{"compound": "TbFe2Al", "space_group": "P-3m1", "method": "DFT-r2SCAN", "remark": "4f moments left out", "largest atomic moment [μB]": 2.69, "magnetisation [T]": 0.75, "size of the spin polarisation at Fermi level [%]": 28, "lead of parallel spins over the best other order [meV per magnetic atom]": 11}
{"compound": "orthorhombic CaCl2", "space_group": "Pnnm", "method": "DFT-HSE06", "calculated band gap [eV]": 7.03, "measured": "band gap 10.5 eV (single crystal, XPS and quantum yield)"}
{"compound": "K2Cu3Ge5O14", "space_group": "P-1", "method": "PBEsol+DMFT at 600 K, paramagnetic", "largest instantaneous local moment along one axis by DMFT [μB]": 0.94, "paramagnet's largest lasting local moment along one axis by DMFT [μB]": 0.90}
{"compound": "Ti5Sn3O(0001) surface", "space_group": "P63/mcm", "method": "DFT-r2SCAN", "surface energy [J/m²]": 1.36}